First-principles data

DFT (PBE) gives TiNiSi-type CoMnSi (+1.5% shear strain between [010] and [100]) a magnetization M of 1.16 μB per atom.
AM05 predicts that AlTi$_2$La$_3$O$_9$ [No. 164] has a magnetization M of 0.00 μB per atom.
DFT (PBE) gives Ti2MnFe [P4/mmm] (+1.5% biaxial strain in the (001) plane) a magnetization M of 0.14 μB per atom.
DFT (PBE) predicts that FeO [No. 131] (on the lattice of CuO) has a magnetization M of 1.34 μB per atom.
r2SCAN meta-GGA predicts that Bi$_4$MoFeCa$_2$ [No. 115] (at 6 GPa) has a magnetization M of 0.39 μB per atom.
DFT (PBE) predicts that Ni$_5$Co$_4$Fe$_2$Mn [No. 25] (+1.6% biaxial strain in the (001) plane) has a magnetization M of 1.49 μB per atom.
DFT-LDA predicts that Sr2IrPdO6 [I4/m] (on the lattice of Sr2IrNiO6) has a magnetization M of 0.00 μB per atom.
revPBE predicts that Fe$_2$Ni [No. 225] has a magnetization M of 2.14 μB per atom.
PBE+U gives CoF2 [P42/mnm] (-1.2% biaxial strain in the (001) plane) a magnetization M of 0.00 μB per atom.
DFT (PBEsol) gives VNbO4 [P21] a magnetization M of 0.33 μB per atom.
r2SCAN+rVV10 predicts that FeTe [No. 67] has a magnetization M of 0.00 μB per atom.
DFT (PBE) gives Co$_2$BaAs$_2$ [No. 139] (+3% biaxial strain in the (001) plane) a magnetization M of 0.20 μB per atom.
SCAN predicts that CrTiHf$_2$N$_4$ [No. 10] has a magnetization M of 0.01 μB per atom.
DFT (PBEsol) predicts that Ni$_3$Co$_3$Fe$_2$ [No. 99] (+3% biaxial strain in the (001) plane) has a magnetization M of 1.50 μB per atom.
PBE+U predicts that Fe$_2$BiGdO$_6$ [No. 26] has a magnetization M of 0.00 μB per atom.
r2SCAN meta-GGA gives VTiO$_4$ [No. 14] (+0.5% biaxial strain in the (001) plane) a magnetization M of 0.17 μB per atom.
PBE+D3(BJ) predicts that MoVSe$_4$ [No. 11] has a magnetization M of 0.10 μB per atom.
rev-vdW-DF2 predicts that Mn$_2$SrAs$_2$ [No. 164] (remark: not the ground state) has a magnetization M of 0.92 μB per atom.
DFT (PBE) gives VMoTe$_4$ [No. 187] a magnetization M of 0.15 μB per atom.
HSEsol gives h-FeYO$_3$ [No. 194] (spins ferromagnetic) a magnetization M of 1.00 μB per atom.
DFT (PBE) predicts that Fe [No. 139] (-1.5% biaxial strain in the (001) plane) has a magnetization M of 0.00 μB per atom. Measurements on Fe (bct, I4/mmm) find a saturation moment per atom of 2.2 μB (40 K, 0.8 nm film on MgO(001), Au capped, polarised neutron reflection).
PBE+U gives VLiF$_4$ [No. 14] a magnetization M of 0.33 μB per atom.
DFT-LDA predicts that Ni$_9$PtFe$_2$ [No. 123] (+2% uniaxial strain along [100], other dimensions held) has a magnetization M of 0.96 μB per atom.
AM05 predicts that PdCo [No. 166] has a magnetization M of 1.07 μB per atom. As measured, PdCo (phase not stated) has a saturation moment per atom of 1.16 μB.